Computed values

formula & system & functional & remark & ¹⁷O NMR quadrupolar coupling parameter C_Q [MHz] & electric-field-gradient (EFG) asymmetry η \\
\hline
amorphous InGaZnO4 & O atom (bonded to 3 In, 1 Ga and 1 Zn; 2.75 Å from the defect) at interstitial H (charge -1; as a hydroxyl; nearest metals Zn at 2.5 Å, Zn at 2.6 Å, In at 2.6 Å, In at 2.8 Å and Ga at 2.9 Å) & r²SCAN & such values missed their lab check; a learned potential made the glass; metals trap two of the electrons, and in HSE06 such forms are almost never as stable as charge +1; includes a lasting rearrangement of the glass; the sign means little, as η is near 1 & -1.86 & 0.90 \\